Calculated properties

1. diamond cubic Si (space group Fd-3m), S on Si's site next to interstitial Ni, net spin 1 μB at charge +1 and 0 μB at charge 0, in a metastable form at charge +1: HSE06 hybrid DFT (remark: it has rearranged away from the named sites) generalized coordinate change ΔQ, charge states +1/0 2.77 amu^½ Å, largest atomic displacement between the +1 and 0 charge states 0.26 Å
2. monoclinic hafnium(IV) oxide, complex of H in an interstitial position and N in an interstitial position (H(i)–N(i)), spin-polarized, total moment 1 μB at charge state +3 and 0 μB at charge state +2, not the lowest-energy structure but a metastable one at charge state +2: HISS (remark: the pair isn't bound at some charges) generalized coordinate change ΔQ, charge states +3/+2 3.56 amu^½ Å, largest atomic displacement between the +3 and +2 charge states 0.39 Å